Computed values

harmonic transition-state theory on r2SCAN+rVV10//rev-vdW-DF2 gives AlH3Cl* + TiCl3* -> TiHCl3* + AlH2Cl* on γ-TiAl(110) with Al termination (remark: the same calculation in rev-vdW-DF2 missed its lab check on barriers; a bond is so stretched that an adsorbate may be little more than its pieces; the slab's lower magnetic state isn't used) a log10 of the backward rate constant in s⁻¹ (300 °C, per site at unit coverages) of 10.2.